Calculated properties

Au5Hf (No. 65), (100) slab, 13.0 Å film | r2SCAN+D3(BJ) | electron work function 4.8 eV